surface decomposition of Al(CH3)2Cl* to Al(CH3)2* + Cl* on the Al termination of Ni2Al3(10-11) by harmonic transition-state theory on RPBE//rev-vdW-DF2 -> 200 °C forward rate constant, log10(k/s⁻¹) 10.1, 300 °C forward rate constant, log10(k/s⁻¹) 10.6, 400 °C forward rate constant, log10(k/s⁻¹) 10.9, log10 of the reverse reaction rate per site in s⁻¹ at unit coverages and 300 °C 8.9, log10 of the reactive sticking coefficient at 300 °C -0.2
amorphous In-Ga-Zn-O (In:Ga:Zn = 2:3:1), In atom (with a share of the trapped electrons; neighbours O at 2.12, 2.18, 2.25 and 2.54 Å; nearest metal Zn at 3.33 Å; 2.82 Å from the defect) at interstitial H (charge -1; as a hydroxyl; nearest metals Ga at 2.3 Å, In at 2.7 Å, In at 2.8 Å, In at 3.1 Å and Ga at 3.2 Å) by LAK ΔSCF on r2SCAN geometries (remark: not checked against measurements; a learned potential made the glass; it may ionize in a larger cell; metals trap two of the electrons, and in HSE06 such forms are almost never as stable as charge +1; without the cell's charged background, about 0.2 eV higher per unit of positive charge) -> ΔBE(In 3d) relative to the In mean in the defect-free film -1.37 eV
monoclinic (P21/c) Hf0.75Zr0.25O2 with Ba on 6.25% of the cation sites and compensating vacancies on 3.12% of the O sites, stress-free, one quasi-random Hf23Zr7Ba2O62 cell by HSE06 on r2SCAN+rVV10 geometries (remark: not checked against measurements) -> calculated Eg (counting any defect levels) 5.44 eV
SiCl2CH3* → CH3* + SiCl2* on HfSi(210) (Si-term., b < c < a) by rev-vdW-DF2 (remark: not checked against measurements) -> energy of reaction with all species adsorbed separately 0.83 eV
uncovered (111) face of copper, N atom (bonded to 2 C and Si) of intact adsorbed (di-sec-butylamino)silane, coverage 1.14 × 10¹⁴ cm⁻² by r2SCAN+rVV10 -> d_min(N–C) 1.48 angstrom, N-C bond length (max) 1.49 angstrom, d(N–Si) 1.75 angstrom, height along the surface normal, measured from the adsorbate-free slab's topmost heavy atom 2.9 angstrom
cubic Y2O3 (Ia-3), yttrium–oxygen divacancy, charge -2, spin 1/2, on the Y site with 6 O at a mean 2.28 Å, about C1 symmetry, nucleus: O with 4 Y at 2.23 to 2.38 Å, 2.25 Å from the atom with the most spin by HSE06 (remark: the sign means little, as η is near 1) -> ¹⁷O quadrupole coupling constant -0.79 MHz, η_EFG 0.92
Ru(10-10) slab, initially bare, with S surface coverage of 6.5 atoms per square nanometre, reaction S(g) → S(surface), A = 0.92 nm² per surface cell by rev-vdW-DF2//r2SCAN+rVV10 (remark: r2SCAN+rVV10 missed its lab check; r2SCAN+rVV10's magnetism here may be an artefact) -> avg. reaction energy, zero to current coverage -5.85 eV
Si, tellurium at a substitutional site adjacent to tin at a substitutional site, charge 0, atom: Sn with 3 Si at 2.51 to 2.52 Å and 1 Te at 2.85 Å, part of the defect by r2SCAN ΔSCF (remark: such values missed their lab check, which had only other elements; one k-point can split like atoms by about 0.3 eV) -> initial-state Sn 3d binding-energy shift with respect to the Sn_Si defect with charge 0 0.56 eV